compound; space group; case; method; remark; result
γ-Y₂Si₂O₇; -; (010) surface plane, 16.2 Å thin film; PBEsol; -; "mean NN distance 1.745 angstrom; film thickness (nucleus to nucleus) 15.25 angstrom; min. internuclear distance 1.626 angstrom"
Zr4Al2CN; P-3m1; neutral Al vacancy, 32-atom cell, from the pure elements; PET-OMat-S (machine-learned potential); -; formation energy 2.43 eV
purple plague (AuAl₂); No. 225; (110) surface plane, 8.6 Å thin film; PBE; doubtful; mean density of states in a window of roughly ±0.2 eV centred on EF 0.532 states/eV per atom
WMo₃N₄; No. 164; neutral Mo-site vacancy (site 1 of 2), 32 atoms/cell; PBE; -; "average outward displacement of the defect's nearest neighbors 0.029 angstrom; displacement d_max of the most displaced host atom 0.174 angstrom"
AlSb; -; (110)-oriented film, ~13 Å thick, outermost Sb replaced by P; PBE; -; E_vac − E_VBM 4.92 eV
rock salt SnP; -; neutral P-on-Sn antisite, 32-atom cell, P-rich growth conditions; PET-MAD-S 1.6 (machine-learned potential); -; formation energy 0.34 eV
Al₄PAs₃; No. 8; (010) surface plane, 9.9 Å thin film; LDA; -; E_vac − E_VBM 5.69 eV
TiNbCo₄; No. 216; -; PBEsol; -; "mean density of states in a window of roughly ±0.4 eV centred on EF 1.438 states/eV per atom; spin polarisation of the electronic states near the Fermi level -10.15 %; largest local spin magnetic moment μ_spin 0.423 Bohr magnetons"
Hf₂SnS₆; No. 164; -; LDA; -; "theoretical maximum gap around the Fermi energy 0.886 eV; theoretical HOMO-LUMO gap 0.886 eV"
Pb₃ZrHfSnO₉; No. 6; -; r2SCAN; -; "harmonic mean of the directional hole effective masses 0.795 m_e; formation energy referenced to the Amm2 phases of Pb₃ZrSn₂O₉ and Pb₃ZrHf₂O₉ -3.981 meV/atom"
BaCl₂; -; (110)-oriented film, ~10 Å thick, outermost Ba replaced by Pb; PBE; -; electron affinity 3.22 eV
rutile HfO₂; -; (110) surface plane, 13.8 Å thin film; r2SCAN; -; E_vac − E_VBM 7.66 eV